Calculated properties

When trigonal Sc4Nb5C4N5 in P-3m1 is calculated with DFT-PBEsol, the bulk elastic modulus is 270 GPa.

We ran r2SCAN+rVV10 on rhombohedral SnGeO3 in R-3 and found that its net spin moment is 0.00 μB per atom.

When trigonal Pb2Bi2Te3Se2 in P-3m1 is calculated with HSE06+D3, the formation enthalpy is -0.41 eV/atom.

In the lab, CaSc2O4 (Pnma) shows a density of 3.89 g/cm³. When CaSc2O4 in Pnma is calculated with DFT-r2SCAN, the mass per unit volume is 3.92 g cm⁻³, the decomposition energy ΔE_d (compound minus competing phases) is -17 meV/atom and the atomization energy per atom is 6.76 eV/atom.

We ran r2SCAN+rVV10 on monoclinic Na2Pb3Cl8 in C2/m and found that its net spin moment is 0.00 μB per atom.

When trigonal zirconium(IV) sulfide in P-3m1 is calculated with G₀W₀@r2SCAN (with r2SCAN's spin-orbit coupling added), the calculated lowest direct G₀W₀ quasiparticle gap including SOC is 2.55 eV and the calculated energy of the minimum direct gap above E_g in G₀W₀ with SO coupling is 0.79 eV.

We ran r2SCAN+rVV10 on Er7Ga2Si6 in Immm and found that its largest intraband plasma frequency is 4.82 eV and its plasma frequency ratio (largest/intermediate) is 2.4.

When monoclinic GeNb2O6 in Cc is calculated with r2SCANh, the calculated E_g (direct) is 2.74 eV, the calculated SOC-corrected band gap is 2.68 eV, the mass per unit volume is 5.18 g cm⁻³ and the decomposition energy ΔE_d (compound minus competing phases) is 23 meV/atom.

We ran DFT-PBEsol on the (311) surface of Y4ZrRh2N in C2/c and found that its work function is 2.82 eV.

When orthorhombic CdGaAsS in Pmn2_1 is calculated with DFT-r2SCAN, the bulk elastic modulus is 65 GPa.

We ran DFT-r2SCAN on YHfN2Cl in P3m1 and found that its net spin moment is 0.00 μB per atom.

We ran DFT-r2SCAN on orthorhombic Cs2PbSnBi2 in Pnma and found that its net spin moment is 0.00 μB per atom.

When the (101) surface of LiPd2Ga in I4/mmm is calculated with DFT-r2SCAN, the surface formation energy is 1.27 J m⁻².

When monoclinic Co3Mn7O11 in Pm is calculated with r2SCAN+U (remark: the magnetic order is undecided), the largest atom-resolved magnetic moment is 4.18 μ_B, the spontaneous magnetization is 0.36 T and the magnetic energy difference ΔE = E_other − E_FM (lowest-energy other order) is -34 meV per magnetic atom.

We ran r2SCAN+rVV10 on orthorhombic SnGeSeS in Pmc2_1 and found that its mean atomic volume is 24.0 Å³/atom.

We ran r2SCAN+U on orthorhombic AlWO4 in Cmmm and found that its calculated E_g is 2.00 eV.

When BaThO3 in Pnma is calculated with DFT-r2SCAN, the shear modulus is 52 GPa and the elastic modulus is 136 GPa.

We ran DFT-r2SCAN on NbMo2Al in Cmmm and found that its mass per unit volume is 8.13 g cm⁻³, its decomposition energy ΔE_d (compound minus competing phases) is 94 meV/atom, its atomization energy per atom is 5.51 eV/atom and its Fermi-level density of states is 0.53 per eV per atom.

We ran r2SCAN+rVV10 on orthorhombic CsPdH3 in Immm and found that its net spin moment is 0.00 μB per atom.

When wurtzite zinc(II) oxide is calculated with DFT-r2SCAN, the maximum electromechanical coupling coefficient k_t² is 8.0 %, the highest longitudinal piezoelectric charge constant is 11.9 pC/N, the highest longitudinal piezoelectric stress constant is 1.28 C/m2, the maximum e31,f is 1.31 C/m2, the maximum longitudinal piezoelectric voltage coefficient is 109.5 mV m/N and the maximum piezoelectric energy-harvesting FOM (e31,f)²/(ε_0ε_r) is 18.4 GPa.

When monoclinic Cd4Si2O7F2 in P2_1/c is calculated with DFT-r2SCAN, the calculated E_g (direct) is 2.68 eV.

When behierite (tantalum orthoborate) (temperature: 300) is calculated with DFT-r2SCAN, the lattice thermal conductivity κ_L in the c direction at room temperature from the phonon BTE with the r2SCAN functional is 51.85 W/m·K and the phonon thermal conductivity divided by linear expansion coefficient at room temperature from r2SCAN is 14.99 MW/m.

When tetragonal KPb2Mg2V3O12 in I4_1/acd is calculated with r2SCAN+U, the bulk elastic modulus is 99 GPa.

We ran r2SCAN+rVV10 on the monoclinic CsCdTe2 (2 1 -2) surface in P2_1/c (remark: perhaps lowered by a distortion) and found that its surface formation energy is 0.17 J m⁻².

We ran r2SCAN+rVV10 on the rhombohedral Ba5PrCoHf5O18 (10-11) surface in R3 (NSP calculation) and found that its surface formation energy is 1.48 J m⁻².

We ran DFT-r2SCAN on tetragonal SrPbMgMoO6 in I-4 and found that its formation enthalpy is -2.45 eV/atom.

When monoclinic sodium metaantimonite in C2/c is calculated with DFT-r2SCAN, the mass per unit volume is 4.75 g cm⁻³, the decomposition energy ΔE_d (compound minus competing phases) is 13 meV/atom and the atomization energy per atom is 3.94 eV/atom.

We ran phonons alone in r2SCAN, at 300 K on rhombohedral MgZrH4 in R-3m (spin-orbit: if heavy) and found that its r2SCAN electron-phonon resistivity at room temperature, SOC-corrected where applicable is 18.82 uOhm cm and its electronic mean free path ℓ at room temperature from r²SCAN, with any spin–orbit coupling correction included is 14.8 nm.

We ran DFT-PBEsol on Ca2Re8BeB7 in P1 and found that its shear modulus is 126 GPa and its elastic modulus is 323 GPa.

We ran Eliashberg theory (on r2SCAN's linear response, with PBEsol's spin-orbit correction) on cubic RhBi2 in Fm-3m (spin-orbit: if heavy) and found that its r2SCAN superconducting transition temperature from isotropic Eliashberg theory including any spin-orbit correction is 3.5 K, its r2SCAN superconducting critical temperature from the anisotropic Eliashberg equations with any spin–orbit coupling (SOC) correction applied is 3.7 K, its EPC constant λ (r2SCAN, SOC-corrected where applicable) is 0.77, its logarithmic average phonon frequency ω_log in r2SCAN, including any spin-orbit correction is 9.3 meV, its Sommerfeld coefficient γ (r2SCAN, SOC-corrected where applicable) is 8.55 mJ/(mol K²) and its r2SCAN London penetration depth λ_L in the clean limit, including any SOC correction is 50 nm.

When the tetragonal LiAg6Au (1 1 3) surface in P4/mmm is calculated with DFT-r2SCAN, the surface formation energy is 0.95 J m⁻².

When tetragonal Fe2Si3 in P-4c2 is calculated with DFT-r2SCAN, the net spin moment is 0.00 μB per atom.